First-principles data

* 1T-niobium(IV) telluride (P-3m1): rev-vdW-DF2 electronic DOS in a window of about ±0.2 eV centered on the Fermi energy 0.694 states/eV per atom, mean Fermi velocity ⟨vF⟩ 4.175 10⁵ m/s
* VPbO2 (R-3m), +1% uniaxial strain along [1-100]: r2SCAN electronic DOS in a window of about ±0.2 eV centered on the Fermi energy 0.469 states/eV per atom, mean Fermi velocity ⟨vF⟩ 3.424 10⁵ m/s, spin polarization near the Fermi level 84.63 %, largest on-site spin moment 1.599 μ_B, E(ε) − E(0) -12.46 meV per atom, σ (uniaxial, tension positive) -4.383 GPa